DFT results

monoclinic YCu6Ga6 [C2/m, no. 12], neutral copper vacancy (site 2 of 2), 26-site supercell / rev-vdW-DF2 / density of states within about 0.4 eV of the Fermi energy: 0.289 states/eV per atom
hexagonal GdPdCd [P-62m, no. 189] / HSE / theoretical band gap E_g: 0.00 eV
tetragonal KBa3Nb4O12 [P4/mmm, no. 123] / rev-vdW-DF2 / density of states within about 0.4 eV of the Fermi energy: 0.229 states/eV per atom
monoclinic ordered Sr0.75Ca0.25Al2 [Cm, no. 8], neutral strontium vacancy (next to 12 Al, 3 Ca and 1 Sr), 36-site supercell, all Δμ = 0 relative to the elemental phases / rev-vdW-DF2 (remark: doubtful: it includes the strain energy of another functional's geometry) / E_f: 1.91 eV
SrCaNF [R3m], (11-20) surface, 7.2 Å film / HSE / theoretical lowest direct band-gap energy E_dir: 1.426 eV
monoclinic ordered MoS0.6Se1.4 [Cm, no. 8] / r²SCAN+D3(BJ) / unit cell dimension a: 15.97 Å / lattice parameter b: 3.264 Å / c-axis lattice parameter: 11.35 Å
triclinic Na2SVO4F3 [P-1, no. 2], neutral oxygen vacancy (site 4 of 4), 44-site supercell / r²SCAN+rVV10 / cell spin magnetic moment: 8 μ_B / largest single-site spin moment (m_max): 1.632 μ_B
tetragonal FeRh5Pt4 [P4/mmm, no. 123] / PET-OMat-S (machine-learned potential) (remark: not the ground state; without LO-TO splitting) / highest optical phonon frequency at Γ: 255 cm⁻¹
CaTlTeI, two-dimensional structure / GGA-PBEsol (remark: doubtful) / VBM depth below vacuum: 5.96 eV
tetragonal ZrNiSi [P4/nmm, no. 129] / TM (remark: doubtful: it includes the strain energy of another functional's geometry) / formation energy per atom: -0.97 eV/atom
CaLa4Ag5 [P4/mmm] / BLYP / density of states within about 0.2 eV of the Fermi energy: 1.026 states/eV per atom
orthorhombic InSnI3 [Cmcm, no. 63] / vdW-DF3-opt1 / theoretical largest energy gap near the Fermi level: 1.423 eV / theoretical occupied-unoccupied gap: 1.423 eV